First-principles data

Within vdW-DF2, a neutral Ge-on-Al antisite in La3RhAl3Ge2 in P31m (27-atom cell, from the pure elements) (remark: doubtful: it includes the strain energy of another functional's geometry) is found to have a formation enthalpy of 0.57 eV.

a Cd2 Hg1 Se1 Te2(010) slab in #8 (9.0 Å thick) was studied in DFT-PBEsol, where its specific surface energy equals 0.24 J/m^2.

Within DFT (LDA), the (10-10) surface of Mg2Ni3P in P63/mmc (12.7 Å film) (remark: doubtful: it includes the strain energy of another functional's geometry) is found to have a specific surface energy of 2.07 J/m^2.

Within DFT (LDA), Ba3 Nb1 O9 Sr1 Ta1 in #156 (remark: doubtful: it includes the strain energy of another functional's geometry) is found to have a mixing enthalpy with respect to P-3m1 Ba3SrTa2O9 and P-3m1 Ba3SrNb2O9 of -0.043 meV/atom.

a Cd2 Mg1 S1 Se2(11-20) slab in #156 (3.9 Å thick) was studied in DFT-PBEsol, where its ⟨dNN⟩ equals 2.460 Å, its separation of the film's two opposite outermost atomic planes equals 2.881 Å and its closest atom–atom distance equals 2.385 Å.

Within DFT-r2SCAN, Si_B in B1 In3 N4 in #215 (1 of 8 replaced) is found to have a calculated occupied-unoccupied gap of 0.000 eV.

Within DFT-HSE06, Mg_Ag (4-fold site) in Ag3 Al4 Sr2 Zn1 in #21 (1 of 9 replaced) is found to have a substitution energy E_sub of 0.28 eV.

Li_V in shcherbinaite (divanadium pentoxide) (1 of 8 replaced) was studied in r²SCAN+D3(BJ)-ATM, where its M_tot per cell equals 2 Bohr magnetons and its largest local magnetic moment (spin contribution) equals 0.714 Bohr magnetons.

Within DFT-r2SCAN, V_Hf⁰ (site 2 of 2) in C4 Hf2 Nb1 Ti1 in #10 (periodic cell with 32 atoms) is found to have a N(E) within ~0.4 eV of EF of 0.230 states/eV per atom.

Within HISS, Se_S (site 1 of 2) in Ge2 P1 S3 Sc6 in #2 (1 of 9 replaced) is found to have a N(E) within ~0.4 eV of EF of 0.166 states/eV per atom.

A film with its surfaces parallel to the (110) planes of Ba1 In1 O5 Ta1 (approximately 11 Å thick, indexed in the ordered unit cell, with Ca on the outermost Ba sites) was studied in DFT-PBEsol, where its EA equals 3.73 eV.

A neutral As-on-Al antisite (site 1 of 3) in InAl3AsSb3 in P1 (32-atom cell) was studied in DFT-r2SCAN, where its average outward displacement of the defect's nearest neighbors equals 0.133 Å and its max. displacement of host atoms equals 0.279 Å.

Within WC, an In3 P1 Sb2(010) slab in #8 (20.1 Å thick) is found to have an ionization potential (IP) of 4.45 eV.

Within DFT (LDA), Ge5 Mo1 N8 in #53 (far configuration) (remark: doubtful: it includes the strain energy of another functional's geometry) is found to have a pair interaction energy (negative = attractive) of -0.338 eV.

Within rVV10, a 2D sheet of Mo1 S3 Se1 W1 in #8 (number of layers: 1) is found to have a calculated energy gap of 1.55 eV.

Within HISS+SOC, the (100) surface of IrBiS in Pca21 (6.1 Å film) is found to have an EA of 4.08 eV.